Computed values

GeFe₂O₄ (I4₁/amd), Ga on the Ge site, 1-in-4 replacement / LDA / substitution energy -0.84 eV
Ga₃PAsSb (P3m1), (112̄0) slab, 6.1 Å thick film / PET-OMAD-S (machine-learned potential) / surface energy 0.60 J/m2
CdZn2In2O6 (R3m), neutral In-on-Cd antisite, 44-atom cell, from the pure elements / PBE / formation energy -0.85 eV
Sn₂PdAu (P3̄m1), (112̄0) slab, 6.3 Å thick film / LDA / density of states within about 0.2 eV of the Fermi level 0.454 states/eV per atom
PbCdSSe (R3m), neutral S vacancy, 28-atom cell / SCAN / calculated widest gap near the Fermi level 0.642 eV
TiNbCN (R3m) / PBEsol / lattice constant a 3.061 Å / lattice constant c 15.10 Å
NbMnBr₆ (P3̄1m), S on the Br site, doped with 5.56% sulfur / rev-vdW-DF2 / density of states within about 0.4 eV of the Fermi level 0.312 states/eV per atom / spin polarisation near the Fermi level 5.26 % / net spin moment of the cell 13 μB / largest spin moment on one atom 4.189 μB
GaIn₃P₄ (Cm), (010) slab, 8.1 Å thick film / PBEsol / surface energy 0.60 J/m2